First-principles data

We ran rev-vdW-DF2 on NHN(a) → NH(a) + N(a) on the Ru(0001) facet (remark: not checked against measurements) and found that its reaction energy with each species adsorbed separately is -2.28 eV.